Simulation summary

La$_6$Sc$_2$SO in Fm-3m was studied in LAK (remark: doubtful: it includes the strain energy of another functional's geometry), where its ΔH$_{mix}$ relative to La$_3$ScO (Pm-3m) and La$_3$ScS (Pm-3m) equals -13.38 meV per atom.